We ran r2SCAN on BaPd3Sn [Imma] and found that its real part of the dielectric constant at a wavelength of 633 nm is 1.5 and its imaginary part of the dielectric constant at a wavelength of 633 nm is 15.

When Ru3PuB2 [No. 191] is calculated with r2SCAN, the real part of the dielectric constant at a wavelength of 633 nm is -2.2 and the imaginary part of the dielectric constant at a wavelength of 633 nm is 20.

We ran r2SCAN on RhSrGe3 [No. 107] and found that its real part of the dielectric constant at a wavelength of 633 nm is -7.7 and its imaginary part of the dielectric constant at a wavelength of 633 nm is 11.

When RuNi3Ca2Si4 [No. 115] is calculated with r2SCAN, the real part of the dielectric constant at a wavelength of 633 nm is -6.8 and the imaginary part of the dielectric constant at a wavelength of 633 nm is 17.

When Ga2Zn2LaCa [No. 164] is calculated with r2SCAN, the real part of the dielectric constant at a wavelength of 633 nm is -3.8 and the imaginary part of the dielectric constant at a wavelength of 633 nm is 17.

When SnY5Te5 [No. 12] is calculated with r2SCAN+rVV10, the real part of the dielectric constant at a wavelength of 633 nm is 7.3 and the imaginary part of the dielectric constant at a wavelength of 633 nm is 5.7.

We ran r2SCAN on Au6AgPt [No. 123] and found that its real part of the dielectric constant at a wavelength of 633 nm is -9.1 and its imaginary part of the dielectric constant at a wavelength of 633 nm is 11.

When RuTaLa [No. 129] is calculated with r2SCAN, the real part of the dielectric constant at a wavelength of 633 nm is 5.7 and the imaginary part of the dielectric constant at a wavelength of 633 nm is 22.